First-principles data

formula & space group & system & functional & remark & result \\
\hline
reaction Ru(tmm)(CO)3* → Ru(tmm)(CO)2* + CO* on Ru(10-15) precovered with 11.8 H per nm² & - & 1.69 nm² cell, tmm: trimethylenemethane & RPBE//rev-vdW-DF2 & a ligand is bound by another atom than usual; the top lies below the separated reactants or products & Ea from the adsorbed reactant -0.02 eV \\
α-cristobalite SiO₂(101) surface with 4.9 single silanol groups/nm² & - & reaction O-In(NMe2)2* + NH3 → O-In(NH2)(NMe2)* + HNMe2 (co-reactant's ligand exchange; following O-H* + In(NMe2)3 → O-In(NMe2)2* + HNMe2; the grafted In is bonded to one O and one OH of the surface), 1.63 nm² surface cell & r²SCAN+rVV10 & this method missed its lab check on barriers; a barrierless path may exist; a higher saddle may lie on the way; a lower path may exist; the saddle covers only a later part of the step; the saddle covers only part of the step; the starting surface has a lower form & reverse barrier height measured from the adsorbed product state 0.08 eV \\
trimolybdenum silicide & Pm3̄n & Ge_Si defect, chemical-potential range limited by precipitation of the pure elements or by vacancies forming spontaneously, without other compounds as competing phases & PBEsol on r²SCAN geometries & not checked against measurements & defect formation energy of dissolved Ge, Mo-rich chemical potentials, bulk Ge reference -0.80 eV; defect formation energy of dissolved Ge, Si-rich chemical potentials, bulk Ge reference 0.68 eV \\
zinc-blende ZnS & F-43m & La migration by the interstitial mechanism, path: the lowest for long-range travel, charge +3 & DD-r²SCAN & not checked against measurements & migration barrier 0.95 eV; activation volume for migration (positive when the barrier increases with pressure) 3.0 Å^3; strain derivative of the migration barrier for biaxial strain in the (001) plane (tensile positive), minimum over orientations -19 meV/%; maximum ∂Em/∂ε_biax over orientations, (001) plane, tensile strain positive -6 meV/%; minimum strain derivative of the migration barrier over orientations, uniaxial stress along [110] (tensile strain positive) -46 meV/%; highest change in migration barrier per unit tensile strain over all orientations, uniaxial stress along [110] 33 meV/% \\
bare monoclinic-phase HfO₂ (1̄11) substrate & - & F atom (in F5W; bonded to W, and to Hf of the surface; F-W 2.13 Å, F-surface Hf 2.17 Å) of the adsorbed product of the step WF6 → WF5* + F*, surface coverage 0.76 nm⁻² & r²SCAN+rVV10 & the product may have lower forms & height above the topmost non-hydrogen atom of the adsorbate-free surface 0.8 Å \\
protonolysis reaction Ti(OH)₂F₂(g) + H₂O(g) → Ti(OH)₃F(g) + HF(g) & - & - & transition-state theory with Eckart tunneling on CCSD(T)//ωB97X-D3(BJ) & the same calculation in ωB97M-V missed its lab check on rates; its basis overbinds saddles with such heavy atoms, so the barrier is probably too low & common logarithm of the high-pressure limiting rate coefficient in cm³ molecule⁻¹ s⁻¹ at 100 °C -19.0; common logarithm of the high-pressure limiting rate coefficient in cm³ molecule⁻¹ s⁻¹ at 200 °C -18.0; common logarithm of the high-pressure limiting rate coefficient in cm³ molecule⁻¹ s⁻¹ at 300 °C -17.4; common logarithm of the high-pressure limiting rate coefficient in cm³ molecule⁻¹ s⁻¹ at 400 °C -16.9 \\
α-quartz GeO2 & P3121 & Al on Ge's site next to Si on Ge's site, charge +1, spin 1, about C1 symmetry, nucleus: O with 1 Si at 1.70 Å and 1 Al at 1.82 Å, 2.87 Å from the atom with the most spin & HSE06 hybrid DFT & - & ¹⁷O principal hyperfine coupling constant (smallest in magnitude) 34.7 MHz; ¹⁷O principal hyperfine coupling constant (middle by magnitude) 35.3 MHz; ¹⁷O A-tensor eigenvalue of largest magnitude -141 MHz; core contribution to the ¹⁷O Fermi contact term 49.1 MHz \\
(Mg, W) co-doped rutile TiO₂ with 1 Mg and 1 W on Ti sites in 16 formula units & - & putative ground state (lowest found), stress-free, Fmm2, axes of the ideal rutile cell, a ≤ b & DFT (PBEsol) & the same calculation in r2SCAN+rVV10 missed its lab check; functionals disagree on how polar it is; the cell is polar, so this may be a frozen ferroelectric's response; undoped rutile TiO2 comes out much too soft & soft-mode frequency along the a axis 34 cm^-1; polar soft-mode frequency ωSM along b 34 cm^-1; soft TO mode frequency for E ∥ c 50 cm^-1; fraction of the a-axis ionic permittivity due to the soft mode 0.44; b-axis soft-mode contribution normalized to the b-axis ionic dielectric constant 0.44; soft-mode fraction of the ionic dielectric constant along c 0.62 \\
oxygen vacancy near the a-HfO₂/a-SiO₂ interface (model 2) & - & 5.4 Å into the amorphous HfO2 from interface 1, total charge 0, reaction: among the atoms of the O vacancy + H2, a step that breaks Hf-H, Hf-H, Hf-H and Hf-O and forms Hf-H, Hf-H, Hf-O, Hf-H and Hf-O & r2SCAN meta-GGA & one path at one site in one model; not checked against measurements & EIS relative to neutral site + H₂(g) -1.56 eV; ΔEFS vs. neutral site + H₂(g) -1.58 eV \\
tetragonal rutile stannic oxide & - & Ga_Sn–Al_Sn pair, lowest-energy configuration for each charge state & HSE06 hybrid DFT & the pair may not be bound; not checked against measurements & formation energy change ΔE_form at the VBM for defect charge -2 and a -1.5% hydrostatic change in cell volume -212 meV; formation energy change ΔE_form at the VBM for defect charge -2 and a +1.5% hydrostatic change in cell volume 192 meV; ΔE_form (-2% biaxial strain, (001) plane, q = -2, EF at VBM) -251 meV; ΔE_form (+2% biaxial strain, (001) plane, q = -2, EF at VBM) 141 meV; formation energy change ΔE_form at the VBM for defect charge -2 (uniaxial stress ∥ [100], -1% strain) -16 meV; formation energy change ΔE_form at the VBM for defect charge -2 (uniaxial stress ∥ [100], +1% strain) 25 meV \\
cubic boron arsenide & F4̄3m & Feᵢ defect, +1 charge state with 3 unpaired e⁻ & DFT (PBEsol) & its small supercell probably lowers the symmetry; rough, as its electronic state depends on the k-points & d(Fe–B) to the closest B atom 2.10 Å; Fe–B distance (2nd to 3rd nearest B atoms) 2.10 Å; separation between iron and its 4th closest neighboring boron atom 2.12 Å; d(Fe–As) to the closest As atom 2.43 Å; Fe–As distance (2nd to 3rd nearest As atoms) 2.48 Å; 4th to 5th shortest Fe–As interatomic distance 2.48 Å \\
non-crystalline In-Ga oxide of metal composition In:Ga = 2:1 & - & O atom (bonded to 1 In and 2 Ga; to 2 In and 2 Ga without the defect; 3.47 Å from the defect) at interstitial H (charge -1; as a hydroxyl; nearest metals In at 2.4 Å, In at 2.5 Å, In at 2.5 Å, In at 2.9 Å and Ga at 3.2 Å) & HSE06 on r²SCAN geometries & such values missed their lab check; a learned potential made the glass; it may ionize in a larger cell; metals trap two of the electrons, and in HSE06 such forms are almost never as stable as charge +1; includes a lasting rearrangement of the glass & ¹⁷O quadrupole coupling C_Q (eQV_zz/h) -4.32 MHz \\
cubic diamond (carbon) & - & Ir_C defect, -1 charge state, 1 × 10²⁰ defects per cm³, at 300 K within the relaxation time approximation, excluding scattering by free carriers & r²SCAN + T-matrix and Boltzmann transport & this method missed its lab check on dopants that give free carriers & frequency below which phonons carry 50% of the heat 14 THz; phonon mean free path at 50% cumulative thermal conductivity 84 nm \\
gaseous AuCl(CNMe) & - & name: chloro(methyl isocyanide)gold & G0W0@ωB97X-D3(BJ)//ωB97X-D3(BJ) & not checked against measurements & EB of occupied level 1 (numbered from the HOMO, degenerate levels grouped) 9.5 eV; EB of occupied level 2 (numbered from the HOMO, degenerate levels grouped) 10.0 eV; EB of occupied level 3 (numbered from the HOMO, degenerate levels grouped) 11.2 eV; EB of occupied level 4 (numbered from the HOMO, degenerate levels grouped) 11.6 eV; EB of occupied level 5 (numbered from the HOMO, degenerate levels grouped) 12.0 eV; EB of occupied level 6 (numbered from the HOMO, degenerate levels grouped) 14.3 eV \\
F interstitial in an amorphous Ga-Zn mixed oxide (Ga:Zn = 1:2 by moles of metal) & - & site where it relaxes to a fluoride ion in the -1 charge state, d(F–Zn) = 1.91, 2.11, 2.32 Å, EF = EC, μ_F = ½E(F₂) & HISS & a learned potential made the glass; not checked against measurements; one site in one model & formation energy of the defect in the -1 charge state -4.50 eV \\
monoclinic zirconium oxide & - & N_O–N_O pair, charge +1, spin 1/2, on the O site with 3 Zr at a mean 2.09 Å and the O site with 3 Zr at a mean 2.09 Å, about C1 symmetry, nucleus: Zr with 6 O at 2.04 to 2.30 Å and 1 N at 2.22 Å, 3.07 Å from the atom with the most spin & DD-PBE0 on HSE06 geometries & the isotropic part is numerically unsure by about 3 MHz; the isotropic part lacks core polarization & ⁹¹Zr isotropic hyperfine coupling constant -55.5 MHz \\